formula	space group	functional	remark	result
Ti2PtAl3	P6_3/mmc	MS-B86bl	doubtful	net magnetic moment μ 0.4 Bohr magnetons per atom
In4B2P5Sb	P3m1	AM05	doubtful	D(E) averaged from about 0.4 eV below to about 0.4 eV above E_F 0.133 states/eV per atom